DFT results

Compound, Case, Functional, Remark, Energy referenced to the wurtzite film [meV per formula unit]
"layered hexagonal AlN co-doped with 16.7 cat% Zn and 16.7 cat% Hf, held flat", "pinned to the wurtzite polymorph's (0001) surface mesh, biaxial in-plane strain of -2%, cation disorder from a single Al₃₂Zn₈Hf₈N₄₈ SQS", r²SCAN, not checked against measurements, 456.1
"AlN:Zr with compensating cation vacancies, layered hexagonal with the layers fixed flat, cation-site fractions 6.25% Zr and 2.08% vacant", "pinned to the wurtzite polymorph's (0001) surface mesh, biaxial in-plane strain of 0%, cation disorder from a single Al₄₄Zr₃N₄₈ SQS", r2SCAN+rVV10, not checked against measurements, 327.6
"layered hexagonal AlN co-doped with 16.7 cat% Zn and 16.7 cat% Zr, held flat", "pinned to the wurtzite polymorph's (0001) surface mesh, biaxial in-plane strain of -2%, cation disorder from a single Al₃₂Zn₈Zr₈N₄₈ SQS", PBEsol, not checked against measurements, 408.0
"layered hexagonal GaN co-doped with 8.33 cat% Ca and 8.33 cat% Hf, held flat", "pinned to the wurtzite polymorph's (0001) surface mesh, biaxial in-plane strain of +2%, cation disorder from a single Ga₄₀Ca₄Hf₄N₄₈ SQS", PBEsol, not checked against measurements, 324.2
"layered hexagonal GaN co-doped with 8.33 cat% Ca and 8.33 cat% Si, held flat", "pinned to the wurtzite polymorph's (0001) surface mesh, biaxial in-plane strain of +2%, cation disorder from a single Ga₄₀Ca₄Si₄N₄₈ SQS", LDA, not checked against measurements, 432.3
"GaN in the flat-layer P6_3/mmc-type hexagonal structure (planarity imposed), 16.7% of cation sites occupied by In", "pinned to the wurtzite polymorph's (0001) surface mesh, biaxial in-plane strain of +3%, cation disorder from a single Ga₄₀In₈N₄₈ SQS", r²SCAN, not checked against measurements, 414.6
layered hexagonal (held flat) GaN with Zn on 8.33% of the cation sites and Si on 8.33% of the cation sites, "clamped to the wurtzite phase's (0001) plane at +2% biaxial strain, one quasi-random Ga40Zn4Si4N48 cell", HSE06 on r2SCAN+rVV10 geometries, not checked against measurements, 468.5
"layered hexagonal AlN co-doped with 16.7 cat% Ca and 16.7 cat% Ti, held flat", "pinned to the wurtzite polymorph's (0001) surface mesh, biaxial in-plane strain of -1%, cation disorder from a single Al₃₂Ca₈Ti₈N₄₈ SQS", LDA, not checked against measurements, 355.2
"layered hexagonal GaN co-doped with 8.33 cat% Zn and 8.33 cat% Hf, held flat", "pinned to the wurtzite polymorph's (0001) surface mesh, biaxial in-plane strain of -2%, cation disorder from a single Ga₄₀Zn₄Hf₄N₄₈ SQS", HSE06 on r2SCAN+rVV10 geometries, not checked against measurements, 555.1
"layered hexagonal GaN co-doped with 8.33 cat% Zn and 8.33 cat% Zr, held flat", "pinned to the wurtzite polymorph's (0001) surface mesh, biaxial in-plane strain of +2%, cation disorder from a single Ga₄₀Zn₄Zr₄N₄₈ SQS", LDA, not checked against measurements, 352.4
"Al₀.₇₅Sc₀.₂₅N:Hf with compensating cation vacancies, layered hexagonal with the layers fixed flat, cation-site fractions 6.25% Hf and 2.08% vacant", "pinned to the wurtzite polymorph's (0001) surface mesh, biaxial in-plane strain of -3%, cation disorder from a single Al₃₂Sc₁₂Hf₃N₄₈ SQS", HSE06 on r2SCAN+rVV10 geometries, not checked against measurements, 385.0
"AlN:Si with compensating cation vacancies, layered hexagonal with the layers fixed flat, cation-site fractions 6.25% Si and 2.08% vacant", "pinned to the wurtzite polymorph's (0001) surface mesh, biaxial in-plane strain of +2%, cation disorder from a single Al₄₄Si₃N₄₈ SQS", PBEsol, not checked against measurements, 237.5